compound	space group	system	theory	remark	result
amorphous SiO2 with 4.1 OH per nm²	-	reaction O-H* + Hf(NMe2)4 → O-Hf(NMe2)3* + HNMe2 (Hf(NMe2)4 = tetrakis(dimethylamido)hafnium) at a full inhibitor layer of butanoic acid (bound by nPrCOOH + OH* → C4H7O2* + H2O; 3.4 per nm²), 1.45 nm² cell, gas at 10 Pa	transition-state theory on r²SCAN+rVV10	not checked against measurements; an unconfirmed saddle; one patch of a glass that a learned potential made; the slab has a lower form; with estimated vibrations	log10 of the net turnover frequency in s⁻¹ at 150 °C, neglecting competing reactions -10.2; log10 of the net turnover frequency in s⁻¹ at 250 °C, neglecting competing reactions -9.2; log10 of the net turnover frequency in s⁻¹ at 350 °C, neglecting competing reactions -8.6
α-ThSi2-type LaSi2	I4_1/amd, tetragonal	monocrystalline with (001) top facet, current flow in the plane of that facet and normal to [100], zero surface specularity	r²SCAN + a Boltzmann size-effect model	not checked against measurements; its bulk resistivity comes from a calculation that missed its lab check	295 K resistivity of a 5 nm-thick film 33.8 μΩ-cm; 295 K resistivity of a 10 nm-thick film 28.1 μΩ-cm; 295 K resistivity of a 20 nm-thick film 25.0 μΩ-cm
HN(CH3)2/Ni(111) adsorption system	-	-	optB88-vdW//rev-vdW-DF2	the same calculation in rev-vdW-DF2 missed its lab check	adsorption energy, with more negative values meaning stronger binding -1.25 eV; ΔE_form with CH4, NH3 and H2 gases as the energy reference 0.63 eV
ordered Hf0.5Zr0.5O2	Pc, monoclinic	interstitial He (He(i)), ordered alloy, at the energy minimum of the migration path	HSE06 hybrid DFT	a rival form or path lies close; not checked against measurements	lowest principal value of the force dipole tensor at defect charge q = 0 (positive when it dilates the crystal) 4.1 eV; median of the three elastic dipole tensor eigenvalues for the defect with charge 0 (positive when the crystal tends to expand) 5.7 eV; elastic dipole tensor, max. principal value (q = 0, > 0 for expansion) 7.3 eV
tBuOH adsorbed on bare Ir(111)	-	not dissociated, surface concentration 0.98E14 cm-2	r²SCAN+rVV10	-	energy cost of deforming the surface to its adsorbed geometry 0.04 eV; molecular deformation energy on adsorption 0.07 eV; interaction energy of the deformed adsorbate and surface -1.11 eV; change in nonlocal dispersion energy on adsorption -0.48 eV
free-standing (100) slab of tetragonal (P42/nmc) HfO2 with 8 cation layers	-	indexing cell: 3.6 × 3.6 × 5.2 Å, surface substitution: O → 2 Cl, count on each face: 1 per 37 Å² cell	r²SCAN+rVV10	not checked against measurements; it may have no barrier to the lower form; only metastable	average bond length d_avg in cation layer 1 from the surface (mean of both sides of the slab) 2.161 Å; average bond length d_avg in cation layer 2 from the surface (mean of both sides of the slab) 2.133 Å; average bond length d_avg in cation layer 3 from the surface (mean of both sides of the slab) 2.157 Å; average bond length d_avg in cation layer 4 from the surface (mean of both sides of the slab) 2.149 Å
Mg/Ta co-doped tetragonal ZrO2 (P42/nmc) with 3.12% Mg and 6.25% Ta on the cation sites	-	stress-free, Zr29Ta2MgO64 SQS supercell, one configuration	r²SCAN+rVV10	not checked against measurements	shortest axis of the pseudocubic unit cell 5.070 Å; intermediate edge length of the pseudocubic cell 5.071 Å; longest cell edge in the pseudocubic setting 5.201 Å
cubic In2O3	-	Cu-on-In substitution (Cu(In)), 1 × 10²⁰ cm⁻³ defects in the +2 charge state on S6 indium sites, excluding phonon scattering by free carriers	PBEsol (partly with r²SCAN force constants) + T-matrix and Boltzmann transport	the same calculation in r2SCAN missed its lab check on dopants that give free carriers; the defect's scattering is probably a little low; sensitive to a small gap between the defect's levels	lattice thermal conductivity κ_L at 300 K including only the force-constant perturbation of the defect 11.7 W/m-K
a-SiBCN containing 8 at.% H (Si28B24N54C8H10 cell)	-	reaction B-C + H2 → B-H + H-C of one molecule with one B-C bond, one representative bond, d(B–C) = 1.57 Å, attacked B bound to 2 N + 1 C, leaving C to 2 B + 2 Si, angles to the bond at C = 108°, 113°, 114°	r²SCAN+rVV10	this method missed its lab check on reaction energies; the glass is a bond-switching model; this glass's gap and easiest reactions may be those of defects	ΔG_r (T = 25 °C, p_i = 1 bar for every gas) 0.64 eV; ΔG_r (T = 400 °C, p_i = 1 bar for every gas) 1.14 eV; ΔG_r (T = 900 °C, p_i = 1 bar for every gas) 1.82 eV
elementary step CH2OH* → HCHO* + H* at the Al/Rh-terminated (110) surface of RhAl	-	-	RPBE//rev-vdW-DF2	not checked against measurements	reaction energy for separately adsorbed reactants and products -0.21 eV
indium and tantalum co-doped Hf0.5Zr0.5O2, monoclinic P21/c polymorph, 6.25% and 6.25% of cation sites respectively	-	stress-free, Hf14Zr14In2Ta2O64 SQS supercell, one configuration	r2SCAN meta-GGA	-	mean static relative permittivity at constant strain 19.3; lowest eigenvalue of the clamped static dielectric tensor 15.8; intermediate principal clamped static permittivity ε^S 20.3; highest principal component of the static clamped-strain permittivity 21.8
Ni(PF3)2 on Ni-terminated δ-Ni2Si(100), indexed with b < a < c	-	-	rev-vdW-DF2	some starts fell apart, so it may be short-lived	minimum bond length from adsorbed-species nickel to surface silicon 2.13 Å; shortest Ni-Ni bond length at the adsorbate/surface interface 2.46 Å; minimum bond length from adsorbed-species phosphorus to surface nickel 2.06 Å; max. Ni-P bond length (adsorbate) 2.79 Å; max. F-P bond length (adsorbate) 1.60 Å
CuAu-I ordered InGaAs2	P-4m2	In on As's site, net spin 1 μB at charge +1 and 0 μB at charge 0	HISS	such values missed their lab check	Franck–Condon shift d_FC in charge state +1, from the geometry of charge state 0 0.23 eV; Huang–Rhys factor on the q = +1 potential energy surface, starting from the q = 0 structure 30; effective phonon frequency ħΩ for charge state +1 in the +1/0 configuration coordinate diagram 7 meV; Franck–Condon shift d_FC in charge state 0, from the geometry of charge state +1 0.29 eV; Huang–Rhys factor on the q = 0 potential energy surface, starting from the q = +1 structure 30; effective phonon frequency ħΩ for charge state 0 in the +1/0 configuration coordinate diagram 9 meV
InGaZnO4 in a low-density amorphous state at 5.53 g/cm³	-	O atom (bonded to 2 In and 1 Ga; 2.58 Å from the defect) at interstitial H (charge -1; as a hydroxyl; nearest metals Ga at 2.3 Å, Zn at 2.6 Å, In at 2.8 Å, In at 2.8 Å and Zn at 2.9 Å)	r2SCAN meta-GGA	such values missed their lab check; a learned potential made the glass; it may ionize in a larger cell; metals trap two of the electrons, and in HSE06 such forms are almost never as stable as charge +1; includes a lasting rearrangement of the glass	¹⁷O QCC (C_Q) 5.82 MHz; electric field gradient asymmetry parameter 0.51
hydrogen interstitial (H_i) in a-In-Ga-Zn-O with In:Ga:Zn = 1:2:1	-	171-atom supercell, sample 7, E_F at the CBM, referenced to ½H2	HSE06 hybrid DFT	a learned potential made the glass; the activation energy is too high, to judge by measurements	formation plus migration energy for long-range diffusion, from the lowest-energy site, charge state +1 0.59 eV
(100)-oriented freestanding β-Ga2O3 (C2/m) film 6 cation layers thick	-	pristine surface, indexed using lattice parameters 12.2, 3.0 and 5.8 Å	r²SCAN+rVV10	not checked against measurements	average Bader charge per cation in cation layer 1 from each surface, both sides averaged 1.92 e; average Bader charge per cation in cation layer 2 from each surface, both sides averaged 1.96 e; average Bader charge per cation in cation layer 3 from each surface, both sides averaged 1.96 e
GeH(GeH3)F-GeH3 + HO2⁻ reaction (aqueous Ge-Ge oxidation, cluster model of Ge)	-	1 M etchant, +3 explicit H2O, multi-step oxidation	PBE0-D3(BJ)/SMD//B3LYP-D4	this method missed its lab check; ωB97M-V's barriers for Ge and SiGe are far above those from measured etch rates	ΔG‡(25 °C, largest rise from reactants or any earlier minimum) 69.1 kJ mol⁻¹; decadic logarithm of the Eyring–Polanyi rate per bond in s⁻¹ at 25 °C with etchant at 1 mol dm⁻³ 0.7
bare Ru(0001)	-	reaction [C2F3O2]* + HfCl4 → Cl* + [C2F3O2]HfCl3* at a full inhibitor layer of CF3COOH (bound by CF3COOH → C2O2F3* + ½ H2; 6.3 per nm²), 1.57 nm² cell, gas at 10 Pa	transition-state theory on r²SCAN+rVV10	not checked against measurements; a higher saddle may lie on the way; from a constrained structure, not a true saddle; with estimated vibrations	log10 of the net turnover frequency in s⁻¹ at 150 °C, neglecting competing reactions -17.1; log10 of the net turnover frequency in s⁻¹ at 250 °C, neglecting competing reactions -13.9; log10 of the net turnover frequency in s⁻¹ at 350 °C, neglecting competing reactions -11.8
gaseous GaH2(SMe)⁻	-	doublet, anion of: dihydrido(methanethiolato)gallium	ωB97X-D3(BJ)	-	Hirshfeld charge on Ga -0.15 e; Hirshfeld charge of each terminal hydrogen attached directly to the central gallium -0.21 e; Hirshfeld charge on the methanethiolato ligand -0.44 e; Hirshfeld spin density on Ga 0.76; Hirshfeld spin population of each monatomic H ligand on the central Ga 0.06; Hirshfeld spin population on the methanethiolato ligand 0.12
the transition state of the gas-phase reaction MoCl5 + HOSiH2OSiH2OH → Mo(OSiH2OSiH2OH)Cl4 + HCl	-	doublet path; path: proton relay through the neighboring OH; second reactant: a molecular model of a pair of neighbouring silanols; surface modeled: silica	ωB97X-D3(BJ)	-	forming Mo–O bond length 1.94 Å; Mayer bond order of the forming Mo-O bond 0.70; forming H–Cl bond length 1.87 Å; Mayer bond order of the forming H-Cl bond 0.27; forming H–O bond length 1.02 Å; Mayer bond order of the forming H-O bond 0.82
Ru(acac)3 adsorbed on amorphous Si3N4 with 4.3 NH2 and 4.3 NH per nm²	-	coverage 0.43 per nm², intact	r²SCAN+rVV10	one small patch, and a learned potential made the glass; the surface is metastable, as it has a lower form	energy cost of deforming the surface to its adsorbed geometry 0.14 eV; molecular deformation energy on adsorption 0.12 eV; interaction energy of the deformed adsorbate and surface -1.38 eV; change in nonlocal dispersion energy on adsorption -0.81 eV
aqueous conversion of [Pb(NH3)(OH)(H2O)2]⁺ (distorted seesaw, singlet) to [Pb(NH3)(OH)]⁺ (bent, singlet)	-	H₂O(l) used to balance the equation	r²SCAN-D4/SMD//B3LYP-D4 with no outer waters	not checked against measurements	ΔG° at 25 °C 16.6 kJ mol⁻¹
polar orthorhombic (Pca21) Hf0.5Zr0.5O2 with Mg on 3.12% of the cation sites and compensating vacancies on 1.56% of the O sites	-	epitaxially strained to the (001) plane of the polar phase at -3% biaxial strain, in its own lowest-energy orientation, single Zr16Hf15MgO63 SQS	r2SCAN meta-GGA	not checked against measurements	shortest axis of the pseudocubic unit cell 4.898 Å; intermediate edge length of the pseudocubic cell 5.100 Å; longest cell edge in the pseudocubic setting 5.316 Å
F/Si(100)-(2×1) (1 ML, one F per dimer atom)	-	C atom (in CH3; bonded to 3 H, and to Si of the surface) of reacted AlMe3 (split into C2H6AlF (with F from the slab, on F) and CH3 (on Si)), at a coverage of 0.85/nm²	r²SCAN ΔSCF on r²SCAN+rVV10 geometries	not checked against measurements; other products may be lower	shift in C 1s binding energy from that of C bonded to 3 H and Al in gaseous trimethylaluminum (TMA) 0.48 eV; C 1s core-level shift in the initial-state approximation, referenced to C bonded to 3 H and Al in gaseous Al(CH3)3 2.39 eV; final-state (screening) part of the C 1s shift (relative to C bonded to 3 H and Al in gaseous AlMe3) -1.91 eV